Calculated properties

## clean TiN (100) facet, inhibitor layer of tris(dimethylamino)(methyl)silane (bound by SiMe(NMe2)3 → SiC7H20N3* + ½ H2), 1.78 nm² of surface per supercell
optB88-vdW//r2SCAN+rVV10 results
remark: r2SCAN+rVV10 missed its lab check on layers' densities and losses; its electronic state is in doubt; this layer may not form
coverage-dependent reaction energy per added molecule (0 to 0.6 molecules per nm²): -0.81 eV

## 1 ML H(fcc)/Ru(0001), inhibitor layer of butanethiol (bound by BuSH → C4H9S* + ½ H2), 1.57 nm² of surface per supercell
rev-vdW-DF2//r2SCAN+rVV10 results
remark: r2SCAN+rVV10 missed its lab check on layers' densities and losses; this layer may not form
coverage-dependent reaction energy per added molecule (0 to 0.6 molecules per nm²): -0.47 eV